Compound  Space group  System  Functional  Shortest P–P distance [Å]
Mg₈PSe₇  No. 71  dopants close together  hybrid DFT (HSE06)  2.413